DFT results

N12-SX run on Mg3BN3 in P4/mmm, -1% biaxial strain in the (001) plane finished: computed VBM–CBM gap = 1.5 eV
DD-RSH-CAM run on ZnGeTeO₆ in P312, #149 finished: computed VBM–CBM gap = 5.7 eV
TM run on BeOsGe in I4mm, #107, constrained to the BeOsSi lattice finished: computed VBM–CBM gap = 0.4 eV
r²SCAN+D3(BJ) run on ordered W₀.₂₅Mo₀.₇₅Se₂ in P6̄m2, #187, uniaxially strained by -0.75% along [112̄0] finished: computed VBM–CBM gap = 1.0 eV